DFT results

## Ca2HfZrO6 in P21/c
DFT-r2SCAN results
hole effective mass mh* normal to the (001) plane: 0.86 m₀
effective hole mass parallel to a: 4.0 m₀
b-axis hole effective mass: 4.9 m₀

## Sr2DyRuO6 in P21/c
DFT-r2SCAN results
b-axis hole effective mass: 2.2 m₀
effective hole mass parallel to a: 2.6 m₀

## tetragonal Tl2OsBr6 in I4/mmm, no. 139
r2SCAN+rVV10 results
effective mass of holes in the a–b plane: 1.9 m₀

## trigonal KCaCrBr6 in P-31c, no. 163
r2SCAN+U+rVV10 results
effective mass of holes in the a–b plane: 9.5 m₀
hole effective mass along the c axis: 9.3 m₀

## orthorhombic Cs2KScSb2 in Ibam, no. 72
r2SCAN+rVV10 results
hole effective mass along the c axis: 0.42 m₀
effective hole mass parallel to a: 2.3 m₀

## tetragonal CuAl2O4 in I4_1/amd, no. 141
DFT-r2SCAN results
effective mass of holes in the a–b plane: 1.3 m₀
hole effective mass along the c axis: 3.8 m₀

## monoclinic Tl3BS4 in C2, no. 5
r2SCAN+rVV10 results
hole mass 15° off the c-axis: 0.76 m₀
b-axis hole effective mass: 1.2 m₀
effective hole mass along a direction tilted 15° from the normal to the b–c plane: 2.4 m₀

## monoclinic MnGa2S4
DFT-r2SCAN results
hole effective mass along the c axis: 5.0 m₀

## monoclinic Ba2CaIn2P4 in C2/m, no. 12
r2SCAN+rVV10 results
hole effective mass along the c axis: 0.33 m₀
b-axis hole effective mass: 3.0 m₀
effective hole mass mh along the reciprocal axis a*: 5.6 m₀

## C12H14CoN4O5Se2 in P-1
r2SCAN+rVV10 results
hole effective mass at 3° from the a axis: 27 m₀

## monoclinic LiAuCl4 in C2/c, no. 15
DFT-r2SCAN results
hole effective mass mh* normal to the (001) plane: 4.6 m₀
b-axis hole effective mass: 7.2 m₀
effective hole mass parallel to a: 14 m₀

## monoclinic C8H18Cl2Cu2S2 in P2_1/c, no. 14
r2SCAN+rVV10 results
b-axis hole effective mass: 2.9 m₀
hole mass 11° off the c-axis: 5.2 m₀
effective hole mass along a direction tilted 11° from the normal to the b–c plane: 6.1 m₀

## rhombohedral Tl(NO3)3·3H2O in R-3, no. 148
r2SCAN+rVV10 results
effective mass of holes in the a–b plane: 23 m₀

## tetragonal HgAu2F8 in P4/mcc, no. 124
DFT-r2SCAN results
effective mass of holes in the a–b plane: 3.1 m₀
hole effective mass along the c axis: 4.8 m₀

## trigonal NaAc3Co2O9 in P321, no. 150
r2SCAN+U results
effective mass of holes in the a–b plane: 2.6 m₀
hole effective mass along the c axis: 9.6 m₀

## Ba3(VO)2(PO4)4 in P-1
DFT-r2SCAN results
effective hole mass along a direction tilted 28° from the normal to the b–c plane: 3.5 m₀
hole effective mass along a direction 8° from [11−1]: 5.1 m₀
hole effective mass along a direction 4° from [011]: 18 m₀

## monoclinic Zr2NiPdSn2 in Pm, no. 6
DFT-r2SCAN results
b-axis hole effective mass: 0.71 m₀
hole effective mass at 2° from the a axis: 0.93 m₀
effective mass of holes at 2° to the ab-plane normal: 4.0 m₀

## monoclinic Rb2NpS3 in C2/m, no. 12
r2SCAN+rVV10 results
effective hole mass along a direction tilted 5° from the normal to the b–c plane: 5.4 m₀
hole mass 5° off the c-axis: 22 m₀

## orthorhombic Sr2GaRhO5 in Cmc2_1, no. 36
DFT-r2SCAN results
effective hole mass parallel to a: 2.7 m₀
hole effective mass along the c axis: 9.1 m₀
b-axis hole effective mass: 18 m₀

## Pb2Ti4O9F2 in C2/m
DFT-r2SCAN results
b-axis hole effective mass: 1.4 m₀
hole mass 2° off the c-axis: 2.1 m₀

## triclinic CuZn2(AsO4)2 in P-1, no. 2
DFT-r2SCAN results
hole effective mass at 18° from the a axis: 3.7 m₀
effective mass of holes at 30° to the ab-plane normal: 12 m₀
hole effective mass at 39° from the b axis: 20 m₀

## monoclinic YBi2PuO8 in C2/m, no. 12
DFT-r2SCAN results
hole mass 14° off the c-axis: 1.2 m₀
effective hole mass along a direction tilted 14° from the normal to the b–c plane: 2.5 m₀
b-axis hole effective mass: 4.7 m₀

## hexagonal Sr5(PO4)3Br in P6_3/m, no. 176
DFT-r2SCAN results
effective mass of holes in the a–b plane: 6.3 m₀
hole effective mass along the c axis: 3.6 m₀

## C10H10CoI in Cmcm
r2SCAN+rVV10 results
hole effective mass along the c axis: 4.6 m₀
b-axis hole effective mass: 7.0 m₀
effective hole mass parallel to a: 9.4 m₀